First-principles data

| Crystal | Space group | Functional | Result | lab value |
|---|---|---|---|---|
| RhMn2Ti3 | P4/mmm | r²SCAN | unscreened plasma energy of the conduction electrons 3.94 eV; lowest bare plasma energy over all polarisations 3.28 eV; lowest volume plasmon energy Ep 10.26 eV; absorptance averaged over the solar spectrum in the opaque limit 42 %; luminous transmittance of a 10 nm thick film 18 %; spectral width of the indefinite-permittivity range 0.00 eV | - |
| silver aluminium diselenide | R-3m | r²SCAN | E_above_hull 104 meV/atom; cohesive energy (E_coh) 3.52 eV/atom; crystal density 5.24 g/cc | AgAlSe2 (chalcopyrite, I-42d): density = 5.07 g/cm³ (X-ray) |